DFT results

Crystal, Space group, System, Method, Largest local magnetic moment (spin contribution) [μ_B]
potassium manganese vanadium fluoride KMnVF6, "P312, No. 149", "(11-20) surface, d_slab = 8.2 Å", PBEsol, 4.323